DFT results

ordered In0.125Ga0.875Sb (F-43m), conduction-band electrons / HSE06 with spin–orbit coupling / Seebeck coefficient at 600 K (doping 1e+18 per cm³) -219 μV/K / Seebeck coefficient at 600 K (doping 1e+19 per cm³) -148 μV/K / Seebeck coefficient at 600 K (doping 1e+20 per cm³) -129 μV/K
MgAgAs-type LuNiSb, conduction-band electrons / HSE06 with spin–orbit coupling / Seebeck coefficient at 600 K (doping 1e+18 per cm³) -18 μV/K / Seebeck coefficient at 600 K (doping 1e+19 per cm³) -316 μV/K / Seebeck coefficient at 600 K (doping 1e+20 per cm³) -258 μV/K / Seebeck coefficient at 600 K (doping 1e+21 per cm³) -88 μV/K
K2PdH4 (I4/mmm), holes / r2SCAN with spin–orbit coupling (remark: The holes are so heavy that they may hop rather than move in bands, which the calculation assumes) / Seebeck coefficient at 600 K (doping 1e+18 per cm³) 840 μV/K / Seebeck coefficient at 600 K (doping 1e+19 per cm³) 642 μV/K / Seebeck coefficient at 600 K (doping 1e+20 per cm³) 443 μV/K / Seebeck coefficient at 600 K (doping 1e+21 per cm³) 243 μV/K
titanite-type CaAlSiO4F, conduction-band electrons / r2SCAN with spin–orbit coupling / Seebeck coefficient at 600 K (doping 1e+18 per cm³) -494 μV/K / Seebeck coefficient at 600 K (doping 1e+19 per cm³) -299 μV/K / Seebeck coefficient at 600 K (doping 1e+20 per cm³) -125 μV/K
SrCaAs2O7 (P-1), conduction-band electrons / r2SCAN with spin–orbit coupling / Seebeck coefficient at 600 K (doping 1e+18 per cm³) -492 μV/K / Seebeck coefficient at 600 K (doping 1e+19 per cm³) -297 μV/K / Seebeck coefficient at 600 K (doping 1e+20 per cm³) -124 μV/K
Ca2HfSnO6 (P21/c), holes / r2SCAN with spin–orbit coupling / Seebeck coefficient at 600 K (doping 1e+18 per cm³) 860 μV/K / Seebeck coefficient at 600 K (doping 1e+19 per cm³) 662 μV/K / Seebeck coefficient at 600 K (doping 1e+20 per cm³) 464 μV/K / Seebeck coefficient at 600 K (doping 1e+21 per cm³) 268 μV/K
tetragonal KSbF6 (P4_2/mcm), conduction-band electrons / r2SCAN with spin–orbit coupling / Seebeck coefficient at 600 K (doping 1e+18 per cm³) -571 μV/K / Seebeck coefficient at 600 K (doping 1e+19 per cm³) -374 μV/K / Seebeck coefficient at 600 K (doping 1e+20 per cm³) -187 μV/K / Seebeck coefficient at 600 K (doping 1e+21 per cm³) -52 μV/K
ordered Mg2Sn0.5Ge0.5 (R-3m), p-type carriers / r2SCAN with spin–orbit coupling (remark: The undoped crystal's own electrons and holes change the coefficient by 10 μV/K or more up to 10¹⁹ per cm³ at 300 K, up to 10¹⁹ at 600 K and up to 10²⁰ at 900 K, and the second set's often at heavier doping and lower temperature too. Those values, of which some even have their sign reversed, hang on the gap, and on giving electrons and holes the same relaxation time. r2SCAN usually makes a gap too narrow. HSE06 gives these bands a gap of 0.13 eV) / Seebeck coefficient at 600 K (doping 1e+18 per cm³) -51 μV/K / Seebeck coefficient at 600 K (doping 1e+19 per cm³) 28 μV/K / Seebeck coefficient at 600 K (doping 1e+20 per cm³) 156 μV/K / Seebeck coefficient at 600 K (doping 1e+21 per cm³) 65 μV/K
K2SbF5 (Cmcm), holes / r2SCAN with spin–orbit coupling (remark: The holes are so heavy that they may hop rather than move in bands, which the calculation assumes) / Seebeck coefficient at 600 K (doping 1e+18 per cm³) 805 μV/K / Seebeck coefficient at 600 K (doping 1e+19 per cm³) 606 μV/K / Seebeck coefficient at 600 K (doping 1e+20 per cm³) 408 μV/K / Seebeck coefficient at 600 K (doping 1e+21 per cm³) 207 μV/K
CaZn2F6 (C2/m), p-type carriers / r2SCAN with spin–orbit coupling / Seebeck coefficient at 600 K (doping 1e+18 per cm³) 829 μV/K / Seebeck coefficient at 600 K (doping 1e+19 per cm³) 631 μV/K / Seebeck coefficient at 600 K (doping 1e+20 per cm³) 433 μV/K / Seebeck coefficient at 600 K (doping 1e+21 per cm³) 237 μV/K
Y2Ag2Te3Se (Cm), conduction-band electrons / r2SCAN with spin–orbit coupling (remark: The undoped crystal's own electrons and holes change the coefficient by 10 μV/K or more up to 10¹⁸ per cm³ at 900 K, and the second set's often at heavier doping and lower temperature too. Those values hang on the gap, and on giving electrons and holes the same relaxation time. r2SCAN usually makes a gap too narrow. HSE06 gives these bands a gap of 1.23 eV) / Seebeck coefficient at 600 K (doping 1e+18 per cm³) -581 μV/K / Seebeck coefficient at 600 K (doping 1e+19 per cm³) -384 μV/K / Seebeck coefficient at 600 K (doping 1e+20 per cm³) -194 μV/K / Seebeck coefficient at 600 K (doping 1e+21 per cm³) -79 μV/K
LaSF (P4/nmm), electrons / HSE06 with spin–orbit coupling / Seebeck coefficient at 600 K (doping 1e+18 per cm³) -485 μV/K / Seebeck coefficient at 600 K (doping 1e+19 per cm³) -290 μV/K / Seebeck coefficient at 600 K (doping 1e+20 per cm³) -117 μV/K